DFT results

We ran r2SCAN meta-GGA on BiTiRuO6 in P312 and found that its square root of the c-axis mean-square displacement (MSD) of O at 298 K is 0.090 angstrom and its root-mean-square displacement of oxygen perpendicular to the c axis at 298 K is 0.084 angstrom.
We ran r2SCAN meta-GGA on HoSeF in Pnma (T = 300 K) and found that its heat-carrier mean free path (median) is 26 nm, its median group velocity of heat-carrying phonons is 2.0 km/s and its thermal-conductivity-weighted median phonon lifetime is 12 ps.